Computed values

| Crystal | System | Theory | Remark | Bond dissociation energy at 298 K (as an enthalpy) [kJ/mol] |
|---|---|---|---|---|
| gas-phase reaction Ge(dmap)2 → Ge(dmap) + dmap | dmap: 1-dimethylamino-2-propoxo | CCSD(T)//PBE0-D3(BJ) | not checked against measurements | 412.9 |